TaTiN2 (Cmc21), on the lattice of TaWN2 / HSE06 / density of states within about 0.2 eV of the Fermi energy: 0.490 states/eV per atom
BiSeBr (P21/m), +1.12% shear strain between [010] and [100] / B3LYP / calculated band gap Eg: 2.30 eV; vs expt.: unstrained BiSeBr (Pnma): optical gap = 1.54 eV (light polarised E perpendicular to c)
Zn2Ba2OSe2F2 (I4/mmm) / HSE06 / volume: 19.4 Å³ per atom
AlTi (Fd-3m) / vdW-DF2 / lowest ω_opt(Γ) (< 0 if imaginary): 177.6 cm⁻¹
Ca4PBiBr2 (P2/m) / PBEsol / calculated band gap Eg: 0.60 eV
Zn2Mg2S3Te (P3m1), external pressure of 2 GPa / HSE06 / lowest ω_opt(Γ) (< 0 if imaginary): 37.65 cm⁻¹
NiAuS2 (R-3m) / PBEsol / elastic constant C13: 88.05 GPa / elastic constant C33: 355.8 GPa / elastic constant C44: 16.61 GPa / νH: 0.363 / longitudinal acoustic velocity (polycrystalline average): 4.377 km/s / aggregate shear-wave velocity VS: 2.030 km/s
InTi7 (Fm-3m) / PET-MAD-S 1.6 (machine-learned potential) / volume: 17.6 Å³ per atom
K2AsBr5 (C2) / rMS-RPBEl / formation enthalpy: -1.11 eV atom⁻¹
sulvanite NbCu3Te4 / r2SCAN (remark: without LO-TO splitting) / highest optical phonon frequency at Γ: 262 cm⁻¹
Nb2Zr2CO3 (Cmmm), in the Zr2Nb2CN3 lattice / vdW-DF3-opt2 / calculated band gap Eg: 0.00 eV
KNO2 (Cm) / HSE06 / calculated band gap Eg: 4.52 eV
NiCN2 (Cmcm) / r2SCAN / magnetic moment: 0.00 μB per atom
Al2MoTi (Imm2) / r2SCAN+D3(BJ)-ATM / formation enthalpy: -0.30 eV atom⁻¹
Ba2BN2Cl (R-3m) / PET-OMAD-S (machine-learned potential) / lowest ω_opt(Γ) (< 0 if imaginary): 31.36 cm⁻¹
In3BN3P (P3m1), (11-20)-plane biaxial strain: -2% / AM05 / E_strained − E_unstrained: 10.39 meV per atom / mean biaxial stress (tension positive): -5.598 GPa
CuNiScLa (Amm2) / PET-OMat-S (machine-learned potential) / formation enthalpy: -0.27 eV atom⁻¹
L12 Cu3Al (Pm-3m) / r2SCAN / density of states within about 0.2 eV of the Fermi energy: 0.283 states/eV per atom / mean Fermi velocity ⟨vF⟩: 11.08 10⁵ m/s / isotropic shear modulus μ (Hill approximation): 50.23 GPa / Young's modulus (Voigt–Reuss–Hill average): 135.4 GPa / elastic constant C11: 171.1 GPa / elastic constant C12: 137.6 GPa; vs expt.: Cu3Al (bcc, Im-3m): Young's modulus = 81.4 GPa (polycrystal, 873 K)
La2SrSe3 (P-3m1) / WC / density of states within about 0.2 eV of the Fermi energy: 0.454 states/eV per atom
Bi2Mg2Sr (I4/mmm), (001)-plane biaxial strain: -2% / PBEsol+D3 / lowest ω_opt(Γ) (< 0 if imaginary): 64.27 cm⁻¹
YIn2ScN4 (C2/m) / MS0 / average electron effective mass: 0.21 m_0
GaInSb2 (Pmm2) / HSE06 / density of states within about 0.2 eV of the Fermi energy: 0.303 states/eV per atom / mean Fermi velocity ⟨vF⟩: 13.92 10⁵ m/s
V2Cs2Br5Cl (Amm2) / vdW-DF2 (remark: not the ground state) / volume: 33.7 Å³ per atom
NbSr2O4 (I4/mmm), uniaxial [110] strain of +2%, laterally clamped / r2SCAN / calculated band gap Eg: 0.00 eV
Al2RuTi (P-6m2) / BEEF-vdW / volume: 15.4 Å³ per atom
MgHg2S3 (Immm), on the lattice of MgCd2S3 / optB86b-vdW / density of states within about 0.2 eV of the Fermi energy: 0.287 states/eV per atom
ScBiSbInO6 (R3) / PBEsol / εs: 21.3
LiSO3F (C2/m), (001)-plane biaxial strain: -0.75% / HSE06+D3(BJ) / calculated smallest valence-to-conduction band gap at the same k-point: 8.222 eV / E_strained − E_unstrained: 0.249 meV per atom / mean biaxial stress (tension positive): -0.411 GPa
BaAg2Br8 (I422) / optB88-vdW / formation enthalpy: -0.98 eV atom⁻¹
Ga2AgNb (P4/mmm) / PBEsol / ab-plane electron-phonon resistivity at room temperature: 10.89 μΩ-cm / phonon contribution to the c-axis resistivity at room temperature: 9.292 μΩ-cm / λe-ph: 0.217 / conduction-electron mean free path at room temperature: 17.83 nm
CuAuPt2 (P4/mmm), in the Ni2AuCu lattice / EAM (force field) (remark: without LO-TO splitting) / highest optical phonon frequency at Γ: 240 cm⁻¹
VScB4 (Immm) / r2SCAN / bulk resistivity at room temperature: 12.1 μΩ-cm